{"formula": "Zr-Ga compound Zr3Ga2", "sg": "P4/mbm", "case": "-0.75% (001) biaxial strain", "xc": "PBEsol", "ε_⊥ (normal to the (001) plane) [%]": 0.804}
{"formula": "Hf3CrC2N2", "sg": "P4mm", "case": "-0.5% (001) biaxial strain", "xc": "PBE", "ε_⊥ (normal to the (001) plane) [%]": 0.190}